Calculated properties

La₃PdAg in C2/m, monoclinic / DFT (r2SCAN) / average Bader volume of La: 29.5 Å3 / average Bader volume of Pd: 30.2 Å3 / average Bader volume of Ag: 32.4 Å3
CsNaTiO3 in Cmcm / DFT (r2SCAN) / effective hole mass along the crystallographic c axis: 0.79 m_0 / effective hole mass parallel to b: 22 m_0 / hole effective mass along the a axis: 41 m_0
Cs2Li2CdCl6 in C2/m / hybrid DFT (HSE06) / calculated band-gap energy: 5.3 eV
NbAuB in Cmcm / DFT (r2SCAN) / mean interband ε″ (800–2500 nm): 36
TmRu₂ in P6₃/mmc, hexagonal / DFT (r2SCAN) / ρλ product along the least favorable axis: 14.4 ×10⁻¹⁶ Ω m² / current spin polarisation P: 1 %
Na2MnSe2 in Ibam / r2SCAN+rVV10 / calculated band-gap energy: 2.5 eV
RaLaCrTiO₆ in F4̄3m, cubic / r2SCAN+U / calculated band-gap energy: 2.2 eV
TiNbVZn in P4mm, tetragonal / DFT (r2SCAN) / occupation n_3d per Zn atom: 9.9 / zinc 3d band centre (filled states only, Fermi level at zero): -7.16 eV
Cs3Cu2Br5 in Pnma / r2SCAN+rVV10 / bulk-to-shear modulus ratio: 2.15 / longitudinal speed of sound: 2.40 km s⁻¹ / shear sound velocity: 1.28 km s⁻¹ / average sound speed v_avg: 1.43 km s⁻¹ / Debye temp.: 131 K / minimum phonon thermal conductivity: 0.26 W/m-K
CeCoAl in C2/m, monoclinic / DFT (r2SCAN) / PDOS(EF) of cerium 5d orbitals per eV per atom of Ce: 0.49 / PDOS(EF) of cerium 4f orbitals per eV per atom of Ce: 1.00 / PDOS(EF) of cobalt 3d orbitals per eV per atom of Co: 0.38 / PDOS(EF) of aluminum 3p orbitals per eV per atom of Al: 0.14
ScZr₂Ir₃ in P4/mmm, tetragonal / DFT (r2SCAN) / nearest-neighbour Zr–Ir distance: 2.82 Å / nearest-neighbour Sc–Ir distance: 2.84 Å
Rb₃Zn₂F₈ in R3̄m, rhombohedral / DFT (r2SCAN) / saturation magnetization: 0.050 T / spin polarization P at the Fermi energy: -100 %
YRhPdSi₂ in I4̄m2, tetragonal / DFT (r2SCAN) / average Bader volume of Y: 14.8 Å3 / average Bader volume of Rh: 19.1 Å3 / average Bader volume of Pd: 18.4 Å3 / average Bader volume of Si: 15.2 Å3
Ag₃Cr₂O₈ in Cmce, orthorhombic / DFT (r2SCAN) / occupation n_4d per Ag atom: 9.6 / silver 4d band centre (filled states only, Fermi level at zero): -2.29 eV / occupation n_3d per Cr atom: 3.9 / chromium 3d band centre (filled states only, Fermi level at zero): -4.44 eV / occupation n_2p per O atom: 4.7 / oxygen 2p band centre (filled states only, Fermi level at zero): -3.38 eV
FrNp₂O₆ in P1̄, triclinic / r2SCAN+U / calculated smallest direct gap: 1.80 eV / calculated band gap with SOC: 1.38 eV
Sr₂PdPtAl₄ in Amm2, orthorhombic / DFT (r2SCAN) / R(450 nm): 40 % / R(550 nm): 46 % / R(633 nm): 58 % / R(650 nm): 59 %
RbSO₄F in P1̄, triclinic / DFT (r2SCAN) / occupation n_4p per Rb atom: 6.0 / VBM-referenced center of mass of the occupied Rb 4p partial DOS: -7.94 eV / occupation n_3p per S atom: 1.3 / VBM-referenced center of mass of the occupied S 3p partial DOS: -5.68 eV / occupation n_2p per O atom: 4.7 / VBM-referenced center of mass of the occupied O 2p partial DOS: -2.79 eV
GaPO4 in I-4 / DFT (r2SCAN) / elastic modulus c16: -1.7 GPa
La₂MgCu₄Ga₃ in P4̄m2, tetragonal / DFT (r2SCAN) / G: 26.9 GPa / E-modulus: 72.7 GPa / Poisson's ratio (μ): 0.35 / ρ: 6.73 g/cm^3 / bulk modulus of elasticity: 80.9 GPa / universal elastic anisotropy index: 0.79
corundum-type Yb₂S₃ / DFT (r2SCAN) / volume-normalised absorption cross-section of a small spherical particle in water over 400–700 nm: 4.3 μm²/μm³ / volume-normalised absorption cross-section of a small spherical particle in water over 700–1350 nm: 12 μm²/μm³
Cu₂As₄S₃Cl₂ in P2₁/m, monoclinic / r2SCAN+rVV10 / formation energy relative to the convex hull: 33 meV per atom / E_coh per atom: 3.30 eV atom⁻¹ / ρ: 4.05 g/cm^3
SnSb₄Se₇ in P3̄m1, trigonal / r2SCAN+rVV10 / occupation n_5s per Sn atom: 1.9 / VBM-referenced center of mass of the occupied Sn 5s partial DOS: -6.00 eV / occupation n_5p per Sn atom: 1.8 / occupation n_5s per Sb atom: 1.9 / VBM-referenced center of mass of the occupied Sb 5s partial DOS: -8.81 eV / occupation n_5p per Sb atom: 2.5
Ni₃Co₃Se₈ in R3̄m, rhombohedral / DFT (r2SCAN) / occupation n_3d per Ni atom: 8.7 / nickel 3d band centre (filled states only, Fermi level at zero): -2.07 eV / occupation n_3d per Co atom: 7.8 / cobalt 3d band centre (filled states only, Fermi level at zero): -1.87 eV / occupation n_4p per Se atom: 4.4 / selenium 4p band centre (filled states only, Fermi level at zero): -4.10 eV
CrRhSnO₆ in P4₂nm, tetragonal / hybrid DFT (HSE06) / calculated smallest direct gap: 0.18 eV